First-principles data

Sr2Pt4ZnSb3 (P-4m2) by DFT (r2SCAN) => nearest neighbours (Pt–Sb) 2.62 Å, nearest neighbours (Pt–Zn) 2.62 Å, nearest neighbours (Sr–Pt) 3.49 Å
GaSiTe (R-3m) by r²SCAN+rVV10 => energy above hull 25 meV/atom, cohesive energy 3.70 eV/atom, density 4.69 g/cm³, formation energy with spin-orbit coupling -0.247 eV/atom
IrZn2 (I4/mmm) by DFT (r2SCAN) => resistivity times mean free path along worst axis 13.5 ×10⁻¹⁶ Ω m²
Hf2Te3 (P21/m) by r²SCAN+rVV10 => electrons per atom (filled shells, Hf 5d) 3.1, band centre from the Fermi level (filled shells, Hf 5d) -3.01 eV, electrons per atom (filled shells, Te 5s) 1.7, band centre from the Fermi level (filled shells, Te 5s) -12.06 eV, electrons per atom (filled shells, Te 5p) 4.4, band centre from the Fermi level (filled shells, Te 5p) -3.71 eV
Hf4TiIn (C2/m) by DFT (r2SCAN) => states at the Fermi level 0.85 per eV per atom
Ba2Rh2In (C2/c) by DFT (r2SCAN) => elastic constant (C44) 20.2 GPa, elastic constant (C55) 20.5 GPa, elastic constant (C66) 21.9 GPa, elastic constant (C15) -7.1 GPa, elastic constant (C25) -0.7 GPa, elastic constant (C35) -1.0 GPa
LaMgAl (P63/mmc) by DFT (r2SCAN) => formation energy -0.29 eV/atom
TlCuAlF6 (C2) by r²SCAN shifted to the HSE06 gap => refractive index at 589 nm (at 18° from c) 1.49, refractive index at 589 nm (along b) 1.50, refractive index at 589 nm (at 18° from a) 1.52
Nb2MnAl3 (P63/mmc) by DFT (r2SCAN) => largest spin moment within a sphere 3.18 μB, best other order less best altermagnet -35 meV per magnetic atom
BaMgGa3 (Cmcm) by DFT (r2SCAN) => mean interband ε2 from 800 to 2500 nm 25
La2AgGa2 (C2/m) by DFT (r2SCAN) => volume 25.6 Å³/atom
EuIr2Ga8 (Pbam) by DFT (r2SCAN) => states at Fermi level with spin-orbit coupling 0.23 per eV per atom
TiFeSn (Pnma) by DFT (r2SCAN) => elastic constant (C44) 60.5 GPa, elastic constant (C55) 65.2 GPa, elastic constant (C66) 60.4 GPa
BaRuAuP (P4/nmm) by DFT (r2SCAN) => volume 22.9 Å³/atom
Sc6AgZn3 (P21/m) by DFT (r2SCAN) => volume 20.1 Å³/atom
Sc2CoAl4Ge2 (I4/mmm) by DFT (r2SCAN) => formation energy -0.62 eV/atom
MgMnTe2 (P-4m2) by r²SCAN+rVV10 => sizes of spin moments (with spin-orbit coupling, Mn) 4.36 μB
TiMnRhPt (F-43m) by DFT (r2SCAN) => absorption of a small sphere in water (400 to 700 nm) 11 μm²/μm³, absorption of a small sphere in water (700 to 1350 nm) 6.0 μm²/μm³
V2CSb (P63/mmc) by DFT (r2SCAN) => field gradient Vzz (V) -0.29 ×10²¹ V/m², field gradient's asymmetry (V) 0.00, quadrupole coupling size (V) 0.369 MHz, highest NQR line (V) 0.079 MHz, field gradient Vzz (C) 0.19 ×10²¹ V/m², field gradient's asymmetry (C) 0.00
Mg3MoN3 (Cmcm) by DFT (r2SCAN) => elastic constant (C11) 259 GPa, elastic constant (C12) 89.7 GPa, elastic constant (C13) 95.7 GPa, elastic constant (C22) 55.1 GPa, elastic constant (C23) 41.5 GPa, elastic constant (C33) 201 GPa
MgZnIn2 (R-3m) by DFT (r2SCAN) => mean Bader charge (Mg) 1.41 e, mean Bader charge (Zn) -0.05 e, mean Bader charge (In) -0.68 e
InTaS2 (P-6m2) by DFT (r2SCAN) => reflectance (450 nm) 32 %, reflectance (550 nm) 35 %, reflectance (633 nm) 40 %, reflectance (650 nm) 37 %
PbInVCl6 (P312) by hybrid DFT (HSE06) => sizes of the largest moments within atomic spheres (V) 1.76 μB
MgZnGeO4 (P4122) by r²SCAN shifted to the HSE06 gap => onset of direct absorption at 1 per μm 4.84 eV, theoretical onset above band gap 0.12 eV, onset of direct absorption at 10 per μm 5.49 eV, direct absorption at 589 nm 0.00 per μm, efficiency of an ideal solar cell 0.5 μm thick by direct absorption 0.0 %